{"compound": "orthorhombic TiCo2B4", "space_group": "No. 71", "method": "PET-OMat-S (machine-learned potential)", "shear modulus (VRH average) [GPa]": 175.2, "isotropic Young's modulus in the Voigt–Reuss–Hill (VRH) scheme [GPa]": 431.9, "VRH Poisson's ratio": 0.233, "longitudinal wave velocity of the polycrystalline aggregate [km/s]": 9.083, "polycrystalline transverse sound velocity [km/s]": 5.362, "Debye temperature Θ_D from the average sound velocity [K]": 879.4}